Simulation summary

bare Cu2O(111), surface Cu atom (bonded to O, and to Cl of the adsorbate; 0.6 Å below the adsorbate-free surface's top heavy atom) beside reacted HCl (split into Cl (on Cu) and H (on O)), coverage 0.81 per nm² by r2SCAN ΔSCF on r2SCAN+rVV10 geometries (remark: its lab check passed, but had no case like this; another termination may be more stable; the surface is metastable, as it has a lower form; includes a rearrangement of the slab; other products may be lower; less sure for a transition metal in a compound) -> core-level Cu 2p3/2 binding-energy shift (relative to the substrate's own line) 0.23 eV, initial-state part of the Cu 2p3/2 shift (relative to the substrate's own line) -0.13 eV, final-state (screening) part of the Cu 2p3/2 shift (relative to the substrate's own line) 0.36 eV
gaseous (N,N'-diisopropylacetamidinato)copper dimer ([Cu(iPr-amd)]2), Cu atom (bonded to 2 N; one of 2 alike), isolated molecule by PBEsol ΔSCF on r2SCAN+rVV10 geometries (remark: its lab check passed, but lacked some of these elements; less sure for a transition metal in a compound) -> core-level Cu 2p3/2 binding-energy shift (relative to Cu bonded to 2 O and 2 C in gaseous Cu(hfac)(vtms)) -2.14 eV